According to PBEsol, Ag3Cu3In2 [#166] (+3% biaxial strain in the (10-10) plane) has a half-trace of the in-plane stress tensor (compression negative) of 2.693 GPa.

According to LDA, NbRh2Cu3Al2 [P3m1] (remark: doubtful: it includes the strain energy of another functional's geometry) has a formation energy from the elements of -0.24 eV/atom.

At the SevenNet-l3i5 (machine-learned potential) level, Al3Ir8Mg4Si [#221] shows an atomic volume of 14.1 Å³/atom.

According to PBEsol, GaSc2Zn5 [#38] has a DOS within ~0.2 eV of E_F of 0.453 states/eV per atom.

At the RPA@PBEsol level, Co2NiPt [#123] (remark: doubtful: it includes the strain energy of another functional's geometry) shows a formation energy from the elements of -0.11 eV/atom.

According to PBEsol, Zn3SbI3 [Pm] has a calculated lowest direct band-gap energy E_dir of 0.942 eV.

At the r2SCAN level, VWCN [P3m1] (-0.8% uniaxial strain along [1-100]) shows a DOS within ~0.2 eV of E_F of 0.538 states/eV per atom, a strain energy of 0.827 meV/atom and a σ_uniaxial (tensile > 0) of -3.397 GPa.

According to r2SCAN, Cs2O2Pb [#2] has a calculated energy gap of 2.13 eV.